Computed values

Cd3Zn2Se4Te (Imm2) by DFT-HSE06 => electron band mass 0.11 m₀
LiAgPb<sub>2</sub>S<sub>3</sub> (Cm), on the lattice of NaLiPb2S3 by HSE12s+SOC => electron band mass 0.37 m₀
C<sub>16</sub>H<sub>4</sub>Cl<sub>4</sub>N<sub>4</sub> (P-1), at 2 GPa by DFT (LDA) => electron band mass 2.11 m₀
HgZn<sub>5</sub>S<sub>4</sub>Te<sub>2</sub> (R3) by DFT-r2SCAN => electron band mass 0.16 m₀
LiICl<sub>2</sub> (P6<sub>3</sub>/mmc), at 0.5 GPa by DFT-r2SCAN => electron band mass 0.54 m₀
NaNCO (R3m) by DFT-r2SCAN => electron band mass 0.63 m₀
ZrTeSe4 (C2/m), +1.5% biaxial strain in the (100) plane by HSE06+D3 => electron band mass 0.16 m₀
C<sub>14</sub>H<sub>12</sub>N<sub>2</sub>O<sub>4</sub> (P-1), -1.6% biaxial strain in the (001) plane by r²SCAN+D3(BJ) (remark: doubtful: the cell may not be fully relaxed) => electron band mass 3.23 m₀